Q: What does r2SCANh give for Mg₂Bi₂S₄IBr (Cm)?
A: The excess enthalpy over a mechanical mixture of C2/m MgBiS₂Br and C2/m MgBiS₂I is -2.498 meV/atom.